Simulation summary

## wurtzite ZnO (P63mc), vacancy of Zn, charge +1, spin 3/2, about C3v symmetry, nucleus: Zn with 4 O at 1.96 to 1.98 Å, 4.84 Å from the atom with the most spin, mean of 6 alike
DFT-HSE06 results
remark: the sign means little, as η is near 1
CQ(⁶⁷Zn): 2.58 MHz
asymmetry of the EFG tensor: 0.95